Computed values

Q: What does transition-state theory on r²SCAN+rVV10 (no better than guessing on published processes) give for the initial uptake of bis(ethylcyclopentadienyl)ruthenium after the inhibitor butylamine (100 Pa; a layer with a one-molecule gap in each cell wherever it stays) on uncovered Ru(0001) compared with a SiOCH surrogate, methylated amorphous SiO$_{2}$ carrying 2.8 Si-bound CH$_{3}$ and 1.4 OH per nm² (precursor at 10 Pa) (remark: this method missed its lab check on sticking probabilities; first steps on ideal surfaces, not a film's selectivity; one patch of a glass that a learned potential made; the slab may have a lower form; this approach missed its lab check on selectivity; uptake on Ru(0001) may be too high; uptake on SiOCH may be too high)?
A: The log10 of the uptake rate ratio of Ru(0001) to SiOCH at 250 °C is 18.6 and the log10 of the uptake rate ratio of Ru(0001) to SiOCH at 350 °C is 15.6.